Calculated properties

rutile SnO2 [P42/mnm], S on O's site, net spin 0 μB at charge +2 and 1 μB at charge +1, in a metastable form at charge +2
functional: HISS
remark: one charge is never the lowest (negative U); a lower electronic state was found; one vibration describes it poorly; such barriers missed their lab check, and real ones can be far lower
classical barrier for hole capture at charge state +1 (configuration-coordinate diagram): 0.52 eV

β-phase Si$_{3}$N$_{4}$(0001) at coverages of 6.0 NH$_{2}$ nm⁻² and 6.0 NH nm⁻², reaction N-H* + As(NMe2)3 → N-As(NMe2)2* + HNMe2 (first ligand exchange), 1.50 nm² cell
functional: r2SCAN+rVV10
calculated thin-slab E$_{g}$ including surface states prior to reaction: 3.70 eV
calculated E$_{gap}$ (thin slab, incl. surface states, TS): 3.20 eV
calculated E$_{LUMO}$ − E$_{HOMO}$ of the thin slab after the step (surface states counted, any volatile product removed): 3.74 eV

layered hexagonal (held flat) AlN with Ca on 16.7% of the cation sites and Zr on 16.7% of the cation sites, clamped to the wurtzite phase's (0001) plane at 0% biaxial strain, one quasi-random Al32Ca8Zr8N48 cell
functional: GGA-PBEsol
remark: not checked against measurements
cell parameter a: 3.310 Å
c: 4.623 Å

2H-AlN, complex formed by a N vacancy defect and a Mg-for-Al substitution (VN–MgAl), charge +1, spin 1/2, about Cs symmetry, nucleus: Al with 3 N at 1.83 to 1.85 Å, with the most spin, mean of 2 alike
functional: HSE06
remark: the isotropic part lacks core polarization
smallest-magnitude principal value of the ²⁷Al hyperfine tensor: 45.8 MHz
²⁷Al principal hyperfine constant A$_{ii}$ (middle in magnitude): 46.1 MHz
principal ²⁷Al hyperfine coupling of largest magnitude: 86.7 MHz

wurtzite GaN [No. 186], complex formed by a Sc-for-Ga substitution and a Li-for-Ga substitution (ScGa–LiGa), charge 0, spin 1, about Cs symmetry, nucleus: Ga with 4 N at 1.93 to 1.96 Å, 1.96 Å from the atom with the most spin, mean of 2 alike
functional: r2SCAN on HSE06 geometries
C$_{Q}$(⁶⁹Ga): 12.2 MHz
site spin magnetisation (Voronoi-cell integration): -0.005 electrons

zinc-blende GaP [F-43m], Nb on Ga's site, net spin 2 μB at charge 0 and 1 μB at charge -1
functional: HISS + one-dimensional multiphonon theory with HSE06 coupling
remark: the spin is unsure; such values missed their lab check badly, and real capture can be far faster
direct multiphonon electron capture cross-section at 300 K, charge state 0: 1.2e-15 cm²

B1 MgO, P in an interstitial position (P$_{i}$), charge -1, no free-carrier scattering, 1e20 defects/cm³
functional: PBEsol (partly with r2SCAN force constants) + T-matrix and Boltzmann transport
remark: the same calculation in r2SCAN missed its lab check on dopants that give free carriers; the defect's scattering is probably a little low
300 K lattice thermal conductivity with phonon MFPs boundary-limited to 20 nm: 13.5 W/m-K
300 K lattice thermal conductivity with phonon MFPs boundary-limited to 100 nm: 19.0 W/m-K
300 K lattice thermal conductivity with phonon MFPs boundary-limited to 1000 nm: 24.5 W/m-K

amorphous ternary oxide containing gallium and zinc in a mole ratio of 2 to 1, O atom (bonded to 3 Ga; 2.63 Å from the defect) at an O vacancy (charge +2; the missing O was bonded to 2 Ga and 1 Zn; nearest metals Ga at 2.0 Å, Ga at 2.4 Å, Zn at 2.9 Å, Ga at 3.0 Å and Zn at 3.7 Å)
functional: LAK on r2SCAN geometries
remark: such values missed their lab check; a learned potential made the glass; includes a lasting rearrangement of the glass
¹⁷O quadrupolar coupling constant C_Q: 5.60 MHz

a-Al$_{2}$O$_{3}$ on a-SiO$_{2}$, O atom (bonded to 3 Al at 1.83 to 1.86 Å; 2.4 Å from the defect's centre; 4.7 Å into the amorphous Al2O3 from the interface) at an O vacancy (charge 0; 3.7 Å into the amorphous Al2O3 from the interface) in a stack
functional: PBEsol ΔSCF on HSE06 geometries
remark: atoms' shifts narrowly missed their lab check; one small model of the interface
XPS binding-energy shift of O 1s from the same atom's defect-free value: 0.13 eV
O 1s binding-energy shift excluding final-state screening, vs. the same atom with no defect: 0.30 eV
final-state relaxation contribution to the O 1s BE shift vs. the same atom with no defect: -0.17 eV

H-covered Si(110) with one adatom bound to each topmost Si, etch step (*Si)(*SiH)2Si• + BCl3(g) → (*Si)(*SiH)2SiCl + BCl2(g) (the dangling bond taking Cl from BCl3), 1.25 nm² cell
functional: r2SCAN+rVV10
remark: not checked against measurements
E$_{ads}$ of the reactant (negative if bound): -0.29 eV
reaction energy from separated reactants to separated products: 0.80 eV
E(adsorbed products) − E(separated reactants): 0.55 eV
desorption energy of the gas-phase product: 0.25 eV

α-cristobalite SiO$_{2}$(101) with a single-silanol density of 4.9 nm⁻², band of the O-H stretch of OH bonded to Si (one mode per cell) at the reacting site before the step O-SiMe3* + MgCp2 → O-Mg(C5H5)* + Si(C5H5)Me3 (earlier: SiMe3(NMe2) binds at O-H and loses NMe2 as HNMe2), 1.6 nm² cell
functional: GGA-PBEsol
remark: not checked against measurements; rough, from few k-points
in-plane IR intensity per cell (x + y): 250 km/mol

HF$_{2}$⁻ attack on a SiF$_{3}$-NHBH$_{2}$ cluster representing SiBN with Si–N bond rupture in aqueous medium, 3 further explicit waters, etchant at 1 mol/L, associative path
functional: DLPNO-CCSD(T)/CBS//B3LYP-D4 plus ωB97M-V/SMD solvation
remark: this method missed its lab check; no saddle was found, so a constrained structure stands in for it
first transition-state free energy referenced to the reactants at infinite separation (silicon–fluorine bond formation, 25 °C): 31.8 kJ mol⁻¹